{"formula": "FeCo3Al2", "sg": "P-3m1", "case": "(0001) surface", "xc": "DFT-r2SCAN", "E_vac − EF [eV]": 4.23}
{"formula": "orthorhombic GdTiO3", "xc": "r2SCAN+U", "atomic volume [Å^3/atom]": 11.9}
{"formula": "ScFe6Ga6", "sg": "Immm", "case": "u: 5.6, double counting: fixed, bands: pbesol, kelvin: 600", "xc": "PBEsol+DMFT at 600 K with U = 5.6 eV and a fixed double counting", "relative DMFT spectral weight of the magnetic ions at the poorer gap edge (taken as 0 for no gap or a gap set by a wide band) [%]": 0.00}
{"formula": "Ca2NiAlO5", "sg": "Ima2", "xc": "DFT-r2SCAN", "magnetization M [Bohr magnetons per atom]": 0.11}
{"formula": "CsNaZn3O4", "sg": "Cm", "xc": "DFT-r2SCAN", "theoretical electronic band gap [eV]": 2.02}
{"formula": "Ba2NbO4", "sg": "I4/mmm", "xc": "DFT-r2SCAN", "ΔEf [eV atom⁻¹]": -3.02}
{"formula": "Th2C2Se", "sg": "C2/c", "xc": "DFT-r2SCAN", "mass density [g/cm^3]": 9.36, "signed distance to the hull of all other phases (positive above) [meV/atom]": -97, "cohesive energy (E_coh) [eV atom⁻¹]": 7.04, "electronic density of states at the Fermi level N(EF) [per eV per atom]": 0.31}
{"formula": "BaAg2Se2", "sg": "C2/m", "xc": "r2SCAN+rVV10", "ΔEf [eV atom⁻¹]": -1.03}
{"formula": "HAsO3", "sg": "P21/c", "case": "(100) surface plane", "xc": "r2SCAN+rVV10", "E_vac − E_VBM [eV]": 9.44}
{"formula": "BaP3", "sg": "C2/m", "xc": "DFT-HSE06", "theoretical smallest direct band-gap energy Eg,dir [eV]": 1.29}
{"formula": "Hg3Se2Cl2", "sg": "I213", "xc": "DFT-HSE06", "theoretical electronic band gap [eV]": 2.89, "measured": "band gap = 3.2 eV"}
{"formula": "Pd3Cu5", "sg": "Cmmm", "xc": "DFT-r2SCAN", "weight gain in the first step of sulfur uptake [%]": 6.7}
{"formula": "Fe5Si3", "sg": "P63/mcm", "xc": "DFT-r2SCAN", "magnetization μ_0M (r2SCAN) [T]": 0.00}
{"formula": "Rb2V3O8", "sg": "P4bm", "xc": "the RPA on the spins' coupling (on r2SCAN+U's orbitals)", "remark": "too small to rank the orders", "RPA energy difference ΔE = E(AFM) − E(FM) [meV per magnetic atom]": 0.0}
{"formula": "ErNbSi", "sg": "P4/nmm", "xc": "DFT-r2SCAN", "bulk modulus B [GPa]": 113}
{"formula": "Ag2MgSiTe4", "sg": "I-4", "xc": "r2SCAN+rVV10", "ΔEf [eV atom⁻¹]": -0.31}
{"formula": "Ca2PbSnTe4", "sg": "I-4m2", "xc": "DFT-HSE06", "atomic volume [Å^3/atom]": 33.1}
{"formula": "SrPd", "sg": "Cmcm", "xc": "r2SCAN+rVV10", "theoretical electronic band gap [eV]": 0.00}
{"formula": "Pt5InP", "sg": "P4/mmm", "xc": "r2SCAN+rVV10", "ΔEf [eV atom⁻¹]": -0.51}
{"formula": "KZnAsO4", "sg": "I-4", "xc": "AFQMC on cohesion (against r2SCAN)", "ΔE_coh (AFQMC − DFT) [eV atom⁻¹]": 0.02}
{"formula": "LiCo5S8", "sg": "F-43m", "case": "(100) surface plane", "xc": "DFT-r2SCAN", "specific surface energy [J m-2]": 0.63}
{"formula": "Na3ScBr6", "sg": "P-31c", "xc": "DFT-r2SCAN", "bulk modulus B [GPa]": 18}
{"formula": "chalcopyrite AuInTe2", "xc": "r2SCAN+rVV10", "atomic volume [Å^3/atom]": 32.8}
{"formula": "SrNb2O4", "sg": "Pbcm", "xc": "DFT-r2SCAN", "atomic volume [Å^3/atom]": 13.4}
{"formula": "L12 MnPd3", "sg": "Pm-3m", "xc": "DFT-r2SCAN", "ΔEf [eV atom⁻¹]": -0.36}
{"formula": "InSbTe3", "sg": "P21/m", "xc": "r2SCAN+rVV10", "bulk modulus B [GPa]": 30}
{"formula": "TiCr2Ni9", "sg": "I4/mmm", "xc": "DFT-r2SCAN", "magnetization M [Bohr magnetons per atom]": 0.04}
{"formula": "BaCd2Cl6", "sg": "P-31m", "xc": "r2SCAN+rVV10", "magnetization M [Bohr magnetons per atom]": 0.00}
{"formula": "PdSbO4", "sg": "Cmmm", "case": "(010) surface plane", "xc": "r2SCAN+rVV10", "specific surface energy [J m-2]": 0.62}
{"formula": "alpha-NaFeO2", "sg": "R-3m", "xc": "the RPA on the spins' coupling (on r2SCAN+U's orbitals)", "remark": "too small to rank the orders", "RPA energy difference ΔE = E(AFM) − E(FM) [meV per magnetic atom]": -1}
{"formula": "D019 Mn3Ga", "sg": "P63/mmc", "case": "(30-31) surface plane", "xc": "DFT-r2SCAN", "specific surface energy [J m-2]": 1.46}
{"formula": "CaPb7", "sg": "Fm-3m", "xc": "the RPA on formation and cohesion (on r2SCAN's orbitals)", "E_coh (RPA) [eV atom⁻¹]": 2.97, "random-phase-approximation (RPA) formation energy [eV atom⁻¹]": -0.146}